First-principles data

| Compound | Space group | Case | Method | Remark | Result |
|---|---|---|---|---|---|
| Ga₄TeSe₂S | R3m | - | PBE+D3(BJ) | - | atomic volume 25.0 Å³/atom |
| Au₂Cu | P3̄m1 | - | PBE | - | electronic DOS in a window of about ±0.2 eV centered on the Fermi energy 0.292 states/eV per atom; Fermi-surface average of vF 11.31 10⁵ m/s |
| SnSi₅C₆ | Cm | - | PBEsol | - | atomic volume 11.2 Å³/atom |
| Zn₄S₂TeSe | P4̄m2 | - | PET-OMat-S (machine-learned potential) | - | elastic stiffness coefficient c44 35.57 GPa |
| CoPdCu | P-3m1 | - | PBE | - | magnetic moment per atom 0.62 Bohr magnetons per atom |
| TiTa₃Co₈ | P4̄m2 | - | PBEsol | - | electronic DOS in a window of about ±0.4 eV centered on the Fermi energy 1.402 states/eV per atom; DOS spin polarization near EF -12.82 %; largest local magnetic moment (spin contribution) 0.385 μB |
| W₂MoS₉ | Cmmm | at 1 GPa | PET-OMAD-S (machine-learned potential) | - | atomic volume 26.6 Å³/atom |
| In3GaAl2N6 | P3m1 | +1.5% biaxial strain in the (10-10) plane | PBEsol | - | atomic volume 13.3 Å³/atom |
| InGa3Se4 | P3m1 | - | GW (G0W0 from PBEsol) | - | calculated lowest direct bandgap 1.247 eV |
| FeSi-type OsSi | P213 | +2% biaxial strain in the (111) plane | PBEsol | - | E_strain 15.57 meV atom⁻¹; mean in-plane normal stress in the tension-positive convention 9.305 GPa |
| NaLiTa₂O₆ | Cmmm | - | r²SCAN | doubtful | mh* (harmonic average over directions) 1.669 m_e |
| Sr₂RuSnO₆ | P4/mmm | - | HSE06 | - | largest local magnetic moment (spin contribution) 1.163 μB |
| La₂YAl₃O₉ | P4/mmm | -0.75% biaxial strain in the (001) plane | r²SCAN | - | relative change in the (001) interplanar spacing 0.546 % |
| RhCu | Pm3̄m | - | PBE | - | density 10.46 g/cm³; ⟨dNN⟩ 2.579 Å; a 2.978 Å; shortest interatomic distance involving Rh 2.579 Å |
| Rh₂ZnGe₃ | Fmm2 | on the lattice of Rh2CdGe3 | WC | - | electronic DOS in a window of about ±0.2 eV centered on the Fermi energy 0.475 states/eV per atom |
| W₃MoS₂Se₆ | P3m1 | - | rev-vdW-DF2 | - | atomic volume 20.1 Å³/atom |